Computed values

Calculations on the reaction SiH2Cl2(g) → SiHCl2* + H* (dissociative adsorption) at two neighbouring rebonded atoms at a step's foot (bare Si and bare Si) on clean Si(001)-2x1, rebonded SB-stepped (cell cross-section 4.73 nm² parallel to the surface) with transition-state theory on RPBE//r2SCAN+rVV10 (remark: r2SCAN+rVV10 missed its lab check on barriers; the steps were kept buckled, though a level form with spins is lower in some methods) yield a base-10 logarithm of the per-site rate (s⁻¹, per free site) of barrier crossing from the gas at 1 Torr and 400 °C of -0.9, a base-10 logarithm of the per-site rate (s⁻¹, per free site) of barrier crossing from the gas at 1 Torr and 600 °C of -0.3, a base-10 logarithm of the per-site rate (s⁻¹, per free site) of barrier crossing from the gas at 1 Torr and 800 °C of 0.1 and a base-10 logarithm of the per-site rate (s⁻¹, per free site) of barrier crossing from the gas at 1 Torr and 1000 °C of 0.4.